Calculated properties

We ran r2SCAN on the (100) surface of TaNiB₂ in Pnma, No. 62 (no spin) and found that its surface energy is 3.19 J/m².